When the etch step (*O)SiF3 + CF2(g) → SiF3-CF2-*O (CF2 inserting into the Si-O back bond; once the site has reacted with 2 HF) on α-cristobalite SiO2(101) with a surface fluorine density of 4.9 nm⁻² (1.63 nm² cell) is calculated with HSE06-D3(BJ)//r2SCAN+rVV10 with a ωB97M-V cluster correction (remark: r2SCAN+rVV10 missed its lab check on barriers), the E_act (adsorbed reactants → TS) is 1.18 eV, the TS energy relative to isolated reactants is 0.74 eV and the reverse barrier is 1.46 eV.
We ran ωB97M-V//r2SCAN+rVV10 on the etch step (*Si)GeH(OH)2 + HF(g) → *SiH + GeHF(OH)2(g) (HF breaking the last Ge-Si back bond) on Si(111), with one H on each top Si atom (1.15 nm² cell) (remark: r2SCAN+rVV10 missed its lab check on barriers) and found that its E(TS) − E(adsorbed state) is 2.11 eV, its transition state energy with respect to the separated reactants is 1.62 eV and its reverse activation energy from the adsorbed products is 2.13 eV.
We ran rev-vdW-DF2//r2SCAN+rVV10 on the reaction MoCl5 → MoCl5* (between the inhibitors) at a full inhibitor layer of butylamine (bound by BuNH2 → C4H10N* + ½ H2; 5.9 per nm²) on bare molybdenum(110) (1.54 nm² cell) (remark: not checked against measurements; the adsorbed precursor is ionized, so this holds only at about one per cell; the inhibitors move aside, over an unknown barrier; the top may be a constrained point on the way into the layer) and found that its surface reaction barrier starting from the adsorbed state is 2.38 eV.
We ran RPBE//r2SCAN+rVV10 on the reaction CoCp2 → C10H9Co* + H* (by C-H scission; CoCp2 = bis(cyclopentadienyl)cobalt) on bare Cu(111) (0.88 nm² cell) (remark: r2SCAN+rVV10 missed its lab check on barriers) and found that its surface reaction barrier starting from the adsorbed state is 1.34 eV and its ETS relative to the separated reactants is 1.37 eV.
When the reaction N-H* + Hf(OtBu)4 → N-Hf(OtBu)3* + tBuOH (Hf(OtBu)4 = tetrakis(tert-butoxo)hafnium) at a full inhibitor layer of acetylacetone (enol) (bound by Hacac + NH2* → C5H7O2* + NH3; 3.4 per nm²) on NH2/NH-terminated amorphous Si3N4 (4.3 NH2/nm², 4.3 NH/nm²) (1.16 nm² cell) is calculated with r2SCAN+rVV10 (remark: not checked against measurements; crowded by its periodic images; from a constrained structure, not a true saddle; its edge-sharing tetrahedra may be unusually reactive; one patch of a glass that a learned potential made; other bonds change too; the slab has a lower form), the surface reaction barrier starting from the adsorbed state is 7.95 eV.
We ran RPBE//r2SCAN+rVV10 on the reaction CH3* + H* → CH4(g) (recombinative desorption) at two bonded surface atoms (Ga-CH3 and N-H) on otherwise adsorbate-free GaN(10-10) slab with an applied in-plane strain of −3.0% (1.24 nm² cell) (remark: r2SCAN+rVV10 missed its lab check on barriers) and found that its activation barrier is 2.43 eV and its reverse activation energy from the adsorbed products is 1.15 eV.
We ran r2SCAN+rVV10 on the reaction Al-O + H2O → Al-OH + H-O of one molecule with one Al-O bond in amorphous phase of Al2SiO5 (at one 1.7 Å bond picked for a low transition state and for a low product, with the attacked Al bonded to 4 O, and the leaving O to 2 Al at an angle of 126° to the bond) (remark: barely checked against measurements; a learned potential made the glass; other bonds change too; probably about 0.2 eV too low, to judge by coupled cluster on molecules; the search is unsure in glasses with a metal; includes the molecule's move from another atom, where it may react more easily; next to no barrier is left with zero-point energy; the attacked bond doesn't fully break) and found that its activation barrier ΔE‡ referenced to the molecule's most stable precursor state at the bond is 0.07 eV.
When the reaction O-Hf(NEtMe)3* → O-HfH(NEtMe)2* + MeN=CHMe (β-hydride elimination; following O-H* + Hf(NEtMe)4 → O-Hf(NEtMe)3* + HNEtMe; the grafted Hf is bonded to two O of the surface) on hydroxylated m-HfO2(-111) with 2.3 terminal and 2.3 bridging OH groups per nm² (1.31 nm² cell) is calculated with rev-vdW-DF2//r2SCAN+rVV10 (remark: not checked against measurements), the activation barrier is 1.95 eV, the reverse activation energy from the adsorbed products is 0.33 eV and the max(Ej − Ei) over all states i and later states j of the reaction path, including the desorbed state is 2.08 eV.
When the etch step *IrCl3 + *Cl → IrCl4(g) (the Ir is an adatom, and takes Cl from the terrace) on Ir(111) with 1.0 Cl per nm² on its terrace (1.02 nm² cell) is calculated with rev-vdW-DF2//r2SCAN+rVV10 (remark: not checked against measurements), the activation barrier is 0.52 eV and the reverse activation energy from the adsorbed products is 0.54 eV.
When the ligand transfer F* + Hhfac → hfac* + HF, which hands hfac to the added Zr atom (originally bonded to 6 F) on β-ZrF4(100) with one added ZrF4 unit (1.54 nm² cell) is calculated with RPBE//r2SCAN+rVV10 (remark: r2SCAN+rVV10 missed its lab check on barriers; a lower path may exist; the saddle may be that of another motion), the E(TS) − E(adsorbed state) is 1.05 eV, the transition state energy with respect to the separated reactants is 1.09 eV and the reverse activation energy from the adsorbed products is 0.04 eV.
We ran HSE06-D3(BJ)//r2SCAN+rVV10 on the reaction O-H* + SiMe(NMe2)3 → O-SiMe(NMe2)2* + HNMe2 (SiMe(NMe2)3 = tris(dimethylamino)(methyl)silane) on amorphous Al2O3 with 7.2 OH per nm² (1.11 nm² cell) (remark: r2SCAN+rVV10 missed its lab check on barriers; a higher saddle may lie on the way; one patch of a glass that a learned potential made; the slab has a lower form) and found that its surface reaction barrier starting from the adsorbed state is 0.82 eV and its ETS relative to the separated reactants is -0.28 eV.
When the reaction Cl* + H* → HCl(g) (recombinative desorption) at the two atoms of one dimer (Ge-Cl and Ge-H) on otherwise clean Si(001)-2×1, with its top three layers of Ge (2.36 nm² cell) is calculated with rev-vdW-DF2//r2SCAN+rVV10 (remark: r2SCAN+rVV10 missed its lab check on barriers), the activation barrier is 1.59 eV and the reverse activation energy from the adsorbed products is 0.06 eV.
We ran optB88-vdW//r2SCAN+rVV10 on the reaction O-H* + HfCp2Cl2 → O-Hf(C5H5)Cl2* + CpH (HfCp2Cl2 = dichlorobis(cyclopentadienyl)hafnium) on hydroxylated ZrO2(-111) in the monoclinic phase, with 4.5 bridging OH/nm² (1.33 nm² cell) (remark: r2SCAN+rVV10 missed its lab check on barriers; a higher saddle may lie on the way; a lower path may exist; includes a rearrangement of the surface; other bonds change too) and found that its surface reaction barrier starting from the adsorbed state is 1.15 eV.
We ran rev-vdW-DF2//r2SCAN+rVV10 on the reaction MoCl5 → MoCl4* + Cl* at a full inhibitor layer of acetic acid (bound by AcOH → C2H3O2* + ½ H2; 7.4 per nm²), less one molecule per cell, on bare tungsten(110) (1.48 nm² cell) (remark: not checked against measurements; the adsorbed precursor is ionized, so this holds only at about one per cell; the inhibitors move aside, over an unknown barrier) and found that its surface reaction barrier starting from the adsorbed state is 1.38 eV.
We ran optB88-vdW//r2SCAN+rVV10 on the reaction MoO2Br2 → MoO2Br* + Br* on amorphous WO3 with 4.1 OH per nm² (a model of tungsten's native oxide) (1.46 nm² cell) (remark: r2SCAN+rVV10 missed its lab check on barriers; a lower path may exist; a structure isn't fully relaxed; one patch of a glass that a learned potential made; the saddle may be that of another motion) and found that its surface reaction barrier starting from the adsorbed state is 0.37 eV and its ETS relative to the separated reactants is -0.46 eV.
We ran HSE06-D3(BJ)//r2SCAN+rVV10 on the reaction AsH3(g) → AsH2* + H* (dissociative adsorption) at the two atoms of one dimer (bare Si and bare Si) on clean Si(001)-2×1, with one P atom in the nearest like top site that isn't bonded to the site (2.36 nm² cell) (remark: r2SCAN+rVV10 missed its lab check on barriers; the adsorbed state is at another site) and found that its barrier height referenced to the adsorbed state is 0.69 eV.
We ran rev-vdW-DF2//r2SCAN+rVV10 on the etch step *InCl2 + Cl2(g) → *InCl2-Cl + Cl (on 1 As and 1 In) (Cl2 splitting its Cl-Cl bond; once the site has reacted with 2 Cl2) on unpassivated In0.5Ga0.5As(110) surface (1.46 nm² cell) (remark: not checked against measurements; a barrierless path may exist; a lower path may exist; a surface atom is also pulled from its site; the alloy is an ordered stand-in; the saddle may be that of another motion) and found that its Ea from an intermediate is 0.22 eV, its transition state energy with respect to the separated reactants is -0.37 eV and its overall barrier height, max(Ej − Ei) for state j after state i is 0.29 eV.
We ran RPBE//r2SCAN+rVV10 on the reaction CH3* + H* → CH2* + H2(g) (elimination from an adsorbed fragment; the group's H leaves with the other site's H, and its C atom bonds to that site) at two neighbouring top atoms (Si-CH3 and Si-H) on otherwise H-terminated 4H-SiC(0001) (0.98 nm² cell) (remark: not checked against measurements) and found that its activation energy is 3.65 eV and its reverse activation energy relative to the adsorbed products is 1.35 eV.
We ran r2SCAN+rVV10 on the reaction Si3H8(g) → SiH(SiH3)2* + H* (dissociative adsorption) at two bonded surface atoms (bare Ge and bare Ge) on H-terminated Ge(110) except at the reaction site (1.36 nm² cell) (remark: this method missed its lab check on barriers) and found that its barrier height referenced to the adsorbed state is 0.70 eV, its ETS relative to separated reactants is 0.16 eV, its reverse barrier is 2.00 eV and its overall kinetic barrier (largest cumulative energy climb between any state and a later one) is 0.70 eV.
We ran rev-vdW-DF2//r2SCAN+rVV10 on the reaction MoCl5 → MoCl5* (between the inhibitors) at a full inhibitor layer of butanal (bound by butanal → C4H7O* + ½ H2; 3.8 per nm²) on bare ruthenium(0001) (1.57 nm² cell) (remark: not checked against measurements; the adsorbed precursor is ionized, so this holds only at about one per cell; the top may be a constrained point on the way into the layer) and found that its surface reaction barrier starting from the adsorbed state is 0.17 eV.
When the reaction O-H* + O-Sn(NMe2)3* → (O)2Sn(NMe2)2* + HNMe2 (later ligand exchange; following O-H* + Sn(NMe2)4 → O-Sn(NMe2)3* + HNMe2; the grafted Sn is bonded to one O and one OH of the surface) on hydroxylated wurtzite ZnO(0001) surface with a bridging OH density of 5.6 nm⁻² (1.08 nm² cell) is calculated with RPBE//r2SCAN+rVV10 (remark: r2SCAN+rVV10 missed its lab check on barriers; the polar slab has an unscreened field), the activation barrier is 0.02 eV, the reverse activation energy from the adsorbed products is 0.80 eV and the max(Ej − Ei) over all states i and later states j of the reaction path, including the desorbed state is 0.02 eV.
We ran HSE06-D3(BJ)//r2SCAN+rVV10 on the reaction BH2* → BH* + H* (decomposition of an adsorbed fragment; the group's H moves to a surface Ge atom that is two bonds from its site, and its B atom bonds to a surface Sn atom that is bonded to its site) at the two atoms of one dimer (Ge-BH2 and Sn-H) on otherwise unpassivated Ge(001)-(2×1) (2.56 nm² cell) (remark: r2SCAN+rVV10 missed its lab check on barriers; the surface rearranged as it relaxed) and found that its activation barrier is 1.92 eV and its reverse barrier is 0.95 eV.
We ran r2SCAN+rVV10 on the reaction MoOCl4* + H2 → MoHOCl3* + HCl on a-Ta2O5 surface (4.7 OH·nm⁻²) in the final state of MoCl5 → MoCl4* + Cl* (whose relaxed geometry includes transfer of one O from the surface to Mo) (1.27 nm² cell) (remark: not checked against measurements; one patch of a glass that a learned potential made; the precursor's own reaction is doubtful; the reference surface relaxed to a lower form; the slab has a lower form) and found that its surface reaction barrier starting from the adsorbed state is 1.15 eV, its ETS relative to the separated reactants is 1.05 eV, its reaction energy from the separated reactants to the adsorbed products is 0.83 eV, its overall energy change of reaction from isolated reactants to isolated products is 1.25 eV and its energy cost of desorbing the volatile by-product is 0.43 eV.
We ran r2SCAN+rVV10 on the reaction SiH2Cl2(g) → SiHCl2* + H* (dissociative adsorption) at the two atoms of one dimer (bare Si and bare Si) on clean Si0.75Ge0.25(001)-(2×1) strained to Si (−1.0%) (2.36 nm² cell) (remark: this method missed its lab check on barriers; one random arrangement of the alloy) and found that its barrier height referenced to the adsorbed state is 0.32 eV, its ETS relative to separated reactants is -0.08 eV, its reverse barrier is 2.33 eV and its overall kinetic barrier (largest cumulative energy climb between any state and a later one) is 0.32 eV.